Simulation summary

compound & space group & system & theory & remark & result \\
\hline
Rh$_{3}$CoAl$_{4}$ & #123 & Pb substitutional on Al (8-fold site), 1 in 16 & HSE06 & - & D(E) averaged from about 0.4 eV below to about 0.4 eV above E$_{F}$ 0.172 states/eV per atom; spin polarization near the Fermi level 32.14 %; maximum local spin moment 1.386 Bohr magnetons \\
Sn$_{2}$GeSi$_{2}$C & #8 & - & PBEsol & doubtful: the cell and its end members may not have kept one structure & E$_{mix}$ (ref. Ge$_{3}$Si$_{2}$C and Sn$_{3}$Si$_{2}$C, both Cm) 80.76 meV per atom \\